CH3OH* → CH3* + OH* over Ir(111) precovered with acetylacetonate at 3.1 nm⁻², 1.61 nm² cell, acac: acetylacetonate | r2SCAN+rVV10//rev-vdW-DF2 (remark: the same calculation in rev-vdW-DF2 missed its lab check on clean surfaces' barriers; the layer has a lower arrangement that the search missed; the search may have missed a lower arrangement of the layer; only an estimate, as no saddle converged; it binds differently on the clean surface; the clean surface's cell may differ in width) | transition-state energy relative to that on the clean surface, both referenced to the gas phase -0.60 eV
reaction Ru(C2H5)Cp(CO)2* → RuCp(CO)2* + C2H5* on Ru(10-15) precovered with 11.8 H per nm², lateral cell area: 1.69 nm² | rev-vdW-DF2 (remark: this method missed its lab check on clean surfaces' barriers; it binds differently on the clean surface) | transition-state energy relative to that on the clean surface, both referenced to the gas phase 0.83 eV
elementary step HCOOH* → CHOH* + O* on C6H6-covered Mo(110) with 1.7 preadsorbed C6H6 per nm², lateral cell area: 1.75 nm² | optB88-vdW//rev-vdW-DF2 (remark: the same calculation in rev-vdW-DF2 missed its lab check on clean surfaces' barriers; the barrier may be too high, as the path starts above the reactants' lowest state; the clean surface's cell may differ in width) | transition-state energy relative to that on the clean surface, both referenced to the gas phase 0.11 eV
Rh(acac)(CO)2* → Rh(CH3C(O)CHC(CH2)O)(CO)2* + H* on Rh(211) with 7.9 preadsorbed O atoms per nm², 1.78 nm² cell, acac: acetylacetonate | rev-vdW-DF2 (remark: this method missed its lab check on clean surfaces' barriers; the layer rearranges into a higher form than its reference, and a lower one may exist; it binds differently on the clean surface) | transition-state energy relative to that on the clean surface, both referenced to the gas phase 3.01 eV
reaction Cu(P(CH3)3)(acac)* → Cu(P(CH3)3)* + acac* on Al-terminated θ-CuAl2(001) precovered with 16.4 H per nm², 1.83 nm² cell, acac: acetylacetonate | RPBE//rev-vdW-DF2 (remark: the surface itself rearranges; the layer rearranges into a higher form than its reference, and a lower one may exist; may include a further rebuilding of the surface; the clean surface's value is doubtful; further bonds break past the saddle) | transition-state energy relative to that on the clean surface, both referenced to the gas phase 2.37 eV
reaction Si3H8* → SiH3SiH2* + SiH3* on Si-terminated PtSi(011) (axes b < a < c) precovered with 3.8 CH2CHCH2 per nm², lateral cell area: 1.58 nm² | rev-vdW-DF2 (remark: this method missed its lab check on clean surfaces' barriers; the layer rearranges into a higher form than its reference, and a lower one may exist; a lower path, on which other bonds change too, may exist; the clean surface was searched harder than the layer) | transition-state energy relative to that on the clean surface, both referenced to the gas phase 1.65 eV
reaction CH3* → CH2* + H* on Si-terminated TaSi2(10-12) precovered with 7.9 CH3 per nm², lateral cell area: 1.53 nm² | RPBE//rev-vdW-DF2 (remark: the layer has a lower arrangement that the search missed; the surface itself rearranges; the layer rearranges into a higher form than its reference, and a lower one may exist) | transition-state energy relative to that on the clean surface, both referenced to the gas phase 0.92 eV
reaction Mo(N(CH3)2)4* → Mo(CH3NCH2)(N(CH3)2)3* + H* on Si-terminated tetragonal MoSi2(112) precovered with 4.8 CH3 per nm², lateral cell area: 1.65 nm² | r2SCAN+rVV10//rev-vdW-DF2 (remark: the same calculation in rev-vdW-DF2 missed its lab check on clean surfaces' barriers; the barrier may be too high, as the path starts above the reactants' lowest state; the clean surface was searched harder than the layer; it binds differently on the clean surface) | transition-state energy relative to that on the clean surface, both referenced to the gas phase 3.37 eV
SiH4* dissociation into SiH3* and H* on Si-terminated Mo3Si(110) with 8.9 preadsorbed Cl atoms per nm², lateral cell area: 1.35 nm² | RPBE//rev-vdW-DF2 (remark: the layer rearranges into a higher form than its reference, and a lower one may exist; it binds differently on the clean surface) | transition-state energy relative to that on the clean surface, both referenced to the gas phase 2.75 eV
reaction Ni(CH2CHCH2)(Cp)* → Ni(cyclo[CCHCHCHCH])(CH2CHCH2)* + H* on Al/Ni-terminated NiAl(110) precovered with 12.8 Al per nm², lateral cell area: 0.94 nm² | rev-vdW-DF2 (remark: this method missed its lab check on clean surfaces' barriers; the surface itself rearranges; a lower path, on which other bonds change too, may exist; it binds differently on the clean surface) | transition-state energy relative to that on the clean surface, both referenced to the gas phase 0.02 eV
reaction Ru(dmbd)(CO)3* → Ru(CH3C(CH2)C(CH2)CH2)(CO)3* + H* on Al-terminated RuAl(100) precovered with 1.2 dmbd per nm², 1.61 nm² cell, dmbd: 2,3-dimethylbutadiene | optB88-vdW//rev-vdW-DF2 (remark: the same calculation in rev-vdW-DF2 missed its lab check on clean surfaces' barriers; the barrier may be far too high, as the path may not begin at the reactant's lowest pose; it binds differently on the clean surface) | transition-state energy relative to that on the clean surface, both referenced to the gas phase 0.61 eV
reaction Ti(N(CH3)2)4* + H* → Ti(N(CH3)2)3* + HN(CH3)2* on Si-terminated C54-TiSi2(111) precovered with 13.2 H per nm², lateral cell area: 1.82 nm² | rev-vdW-DF2 (remark: this method missed its lab check on clean surfaces' barriers; the layer has a lower arrangement that the search missed; the surface itself rearranges; the layer rearranges into a lower form than its reference; the search may have missed a lower arrangement of the layer; may include a further rebuilding of the surface; the clean surface was searched harder than the layer; the clean surface's cell may differ in width; the clean surface's value is doubtful) | transition-state energy relative to that on the clean surface, both referenced to the gas phase 0.90 eV